Within r²SCAN, ordered Ba$_{0.5}$Sr$_{0.25}$Ca$_{0.25}$Te (P2/m) is found to have a mean distance from Ba to its 6 nearest neighbours of 3.493 Å.